Computed values

Formula & Symmetry & System & Functional & Mean density of states in a window of roughly ±0.2 eV centred on E$_{F}$ [states/eV per atom] \\
\hline
Rh$_{5}$Cu & C2/m & (110) surface plane, 10.2 Å slab & HSE06 & 0.923 \\
PdCuZnAl & - & (110) slab, ~11 Å thick, outermost Al replaced by Sn & HSEsol & 0.231 \\